Computed values

Formula & Symmetry & Case & Theory & Remark & Substitutional energy [eV] \\
\hline
tetragonal Ba2VS4 & No. 139 & Fe_V, 1 in 5 & PET-OMat-S (machine-learned potential) & - & 1.97 \\
tetragonal Fe3PtNi4 & No. 139 & Co_Pt, 1 in 4 & r2SCAN & - & 0.34 \\
tetragonal FeGe2 & No. 140 & Sc_Ge, 1 in 16 & r2SCAN & - & -1.57 \\
trigonal InGa5P3As3 & No. 156 & Zn_In, 1 in 4 & PBEsol & - & -0.22 \\
Zr4MoIr3 & I4/mmm & Co substituting for Ir (site 2 of 2), 1 in 12 & r²SCAN+rVV10 & doubtful: it includes the strain energy of another functional's geometry & 1.07 \\
GaVO4 & Cmcm & Ti substituting for V, 1 in 6 & r2SCAN & - & 1.24 \\
tilasite (CaMgAsO4F) & - & Na_Ca, 1 in 4 & PBEsol & - & 5.46 \\
monoclinic Y3Sc2InN6 & No. 8 & La_Y (site 2 of 3), 1 in 6 & r2SCAN & - & 1.68 \\
monoclinic Pt3Si & - & Pb_Si, 1 in 8 & PBEsol & - & 2.81 \\
filled beta-Mn-type Mo3Pd2N & - & S_N, 1 in 4 & r²SCAN+D3(BJ) & - & 1.04 \\
tetragonal BaGaAl & No. 129 & In_Ga, 1 in 8 & LDA & doubtful: it includes the strain energy of another functional's geometry & 0.24 \\
rhombohedral PdPt2Sb2 & No. 166 & In_Sb, 1 in 14 & r2SCAN & - & 0.07 \\
TiCu7Al5 & C2 & Si substituting for Al (next to 6 Cu), 1 in 10 & HSE06 & - & 0.17 \\
monoclinic Ga3Al4N7 & No. 8 & Si_Ga (site 3 of 3), 1 in 6 & r²SCAN+rVV10 & - & 0.61 \\
monoclinic As2Te3 & - & B_Te (site 3 of 3), 1 in 18 & r²SCAN+rVV10 & doubtful: it includes the strain energy of another functional's geometry & 2.76 \\
TaWMo3 & I4mm & Nb substituting for W, 1 in 5 & r²SCAN+SOC & - & -0.32 \\